InGa3NSb3 in Cm / GGA-PBEsol / density of electronic states g(E) within roughly 0.2 eV on either side of the Fermi level 0.354 states/eV per atom
Ni2ReTi3 in P4/mmm, #123, under uniaxial strain of +1.5% in the [100] direction / r²SCAN+rVV10 / density of electronic states g(E) within roughly 0.2 eV on either side of the Fermi level 1.028 states/eV per atom / ΔE vs. the undeformed cell 1.725 meV atom⁻¹ / uniaxial stress (tension positive) 2.749 GPa
Ta2V2WMn in P4mm / r²SCAN+rVV10 / density of electronic states g(E) within roughly 0.2 eV on either side of the Fermi level 0.750 states/eV per atom
In5N2P2As in R3m, +2.4% biaxial strain in the (0001) plane, other dimensions held / rev-vdW-DF2 / density of electronic states g(E) within roughly 0.2 eV on either side of the Fermi level 0.092 states/eV per atom
ScSi in Pnma, #62 / DFT-LDA / density of electronic states g(E) within roughly 0.2 eV on either side of the Fermi level 0.492 states/eV per atom
B2 AlRh in Pm-3m, #221, under uniaxial strain of +1% in the [110] direction / vdW-DF-cx / density of electronic states g(E) within roughly 0.2 eV on either side of the Fermi level 0.330 states/eV per atom / mean Fermi speed 5.084 10⁵ m/s / ΔE vs. the undeformed cell 1.066 meV atom⁻¹ / uniaxial stress (tension positive) 2.519 GPa
PdTi2Mg2 in I4/mmm, #139 / WC / density of electronic states g(E) within roughly 0.2 eV on either side of the Fermi level 1.140 states/eV per atom
Ru5Ta in P-62m, #189 / AM05 / density of electronic states g(E) within roughly 0.2 eV on either side of the Fermi level 1.028 states/eV per atom
NbTaC2 in P-6m2, #187 / DFT-LDA / density of electronic states g(E) within roughly 0.2 eV on either side of the Fermi level 0.418 states/eV per atom / mean Fermi speed 6.383 10⁵ m/s
ScZnAg2 in P4mm, on the lattice of ScAuAg2 / DFT-LDA / density of electronic states g(E) within roughly 0.2 eV on either side of the Fermi level 0.654 states/eV per atom / mean Fermi speed 3.794 10⁵ m/s
AlRu3Ti2 in P4/mmm, #123, +1.2% (001) biaxial strain / AM05 (remark: doubtful) / density of electronic states g(E) within roughly 0.2 eV on either side of the Fermi level 0.458 states/eV per atom
Pd2AuMg in P4/mmm, #123 / HSE / density of electronic states g(E) within roughly 0.2 eV on either side of the Fermi level 0.267 states/eV per atom / mean Fermi speed 8.876 10⁵ m/s / polycrystalline shear modulus in the Voigt-Reuss-Hill approximation 48.64 GPa / Young's modulus (Voigt–Reuss–Hill average) 129.9 GPa / elastic constant C11 181.6 GPa / elastic constant C12 86.18 GPa
B2 AgY / r²SCAN / density of electronic states g(E) within roughly 0.2 eV on either side of the Fermi level 0.586 states/eV per atom / mean Fermi speed 6.149 10⁵ m/s / free-carrier plasma energy averaged over all directions 5.082 eV / mean ρ_0 × λ over crystal directions 12.62 10⁻¹⁶ Ω m²
InSc2S in R-3m, #166 / SOGGA / density of electronic states g(E) within roughly 0.2 eV on either side of the Fermi level 0.472 states/eV per atom / mean Fermi speed 4.383 10⁵ m/s
Zr2Ru3PtSi3 in Amm2 / WC / density of electronic states g(E) within roughly 0.2 eV on either side of the Fermi level 0.610 states/eV per atom
AlPt2ZrCa in I-4m2, #119 / DFT-LDA / density of electronic states g(E) within roughly 0.2 eV on either side of the Fermi level 0.798 states/eV per atom
Zr3Si in I4/mmm, #139 / r²SCAN+rVV10 / density of electronic states g(E) within roughly 0.2 eV on either side of the Fermi level 0.865 states/eV per atom / mean Fermi speed 3.418 10⁵ m/s
InSc3N2As2 in P3m1 / r²SCAN / density of electronic states g(E) within roughly 0.2 eV on either side of the Fermi level 0.433 states/eV per atom
Ag2Pd3Mg in P-3m1, #164 / MS0 / density of electronic states g(E) within roughly 0.2 eV on either side of the Fermi level 0.204 states/eV per atom
VNbCSn in P-3m1, #164 / GGA-PBEsol / density of electronic states g(E) within roughly 0.2 eV on either side of the Fermi level 0.571 states/eV per atom / polycrystalline shear modulus in the Voigt-Reuss-Hill approximation 87.15 GPa / Young's modulus (Voigt–Reuss–Hill average) 222.7 GPa / elastic constant C11 276.1 GPa / elastic constant C12 110.2 GPa / elastic constant C13 113.6 GPa
Mo7Ti in P4/mmm, #123, -1% (001) biaxial strain / WC / density of electronic states g(E) within roughly 0.2 eV on either side of the Fermi level 0.507 states/eV per atom
Nb4AsP3 in C2, #5, -1.5% (001) biaxial strain / optB88-vdW / density of electronic states g(E) within roughly 0.2 eV on either side of the Fermi level 0.119 states/eV per atom
TaNb2VN4 in Pmm2 / optB88-vdW / density of electronic states g(E) within roughly 0.2 eV on either side of the Fermi level 0.099 states/eV per atom
Sc3GeTe2 in P-3m1, #164 / AM05 / density of electronic states g(E) within roughly 0.2 eV on either side of the Fermi level 0.413 states/eV per atom
HfGaZn in Imma / DFT-LDA / density of electronic states g(E) within roughly 0.2 eV on either side of the Fermi level 0.536 states/eV per atom
MoP2 in C2/m, at 12 GPa / AM05 / density of electronic states g(E) within roughly 0.2 eV on either side of the Fermi level 0.183 states/eV per atom
Al3AgIr2Zr3 in P-62m, #189 / r²SCAN / density of electronic states g(E) within roughly 0.2 eV on either side of the Fermi level 0.247 states/eV per atom
Zr4CN3 in Amm2, on the lattice of Nb4CN3 / HSE / density of electronic states g(E) within roughly 0.2 eV on either side of the Fermi level 0.373 states/eV per atom
CaSr4Ba in P4/mmm, #123 / HSE / density of electronic states g(E) within roughly 0.2 eV on either side of the Fermi level 1.019 states/eV per atom / elastic constant C11 12.45 GPa / elastic constant C12 13.11 GPa / elastic constant C13 9.19 GPa / elastic constant C33 12.15 GPa / elastic constant C44 12.26 GPa
PtPdBr6 in R-3, #148 / GGA-PBEsol / density of electronic states g(E) within roughly 0.2 eV on either side of the Fermi level 0.719 states/eV per atom / polycrystalline shear modulus in the Voigt-Reuss-Hill approximation 10.88 GPa / Young's modulus (Voigt–Reuss–Hill average) 29.85 GPa / elastic constant C11 50.28 GPa / elastic constant C12 24.11 GPa / elastic constant C13 34.10 GPa
ScCuPb in F-43m, on the lattice of ScAuPb / WC / density of electronic states g(E) within roughly 0.2 eV on either side of the Fermi level 0.203 states/eV per atom / mean Fermi speed 3.748 10⁵ m/s
RhTi2Si2 in P4/mbm, #127 / optB88-vdW / density of electronic states g(E) within roughly 0.2 eV on either side of the Fermi level 0.593 states/eV per atom